First-principles data

crystal	space group	method	result	measured
ScRhCu4	F-43m	r2SCAN meta-GGA	Im ε_inter at ħω = 3 eV 11; Im ε_inter at ħω = 5 eV 6.4	-
nickel	-	r2SCAN meta-GGA	C11 314 GPa; C12 173 GPa; C44 148 GPa	C11 250 GPa (rounded values), C12 153 GPa (298 K), C44 125 GPa (cubic, single crystal, 298 K)